## wurtzite gallium nitride (space group No. 186), cadmium–fluorine complex ($\mathrm{Cd_{Ga}}$–$\mathrm{F_{i}}$), charge -1, spin 1/2, about C1 symmetry, nucleus: Ga with 4 N at 1.93 to 1.95 Å, 4.54 Å from the atom with the most spin
r2SCAN on HSE06 geometries results
C$_Q$(⁶⁹Ga): -5.09 MHz
Voronoi atomic spin population ρ: 0.007 electrons

## amorphous In-Zn-O with In:Zn = 2:1, O atom (bonded to 3 In at 2.05 to 2.12 Å), defect-free, quenched sample 5
r2SCAN with semicore states results
remark: such values missed their lab check; a learned potential made the glass
¹⁷O QCC (C_Q): 5.52 MHz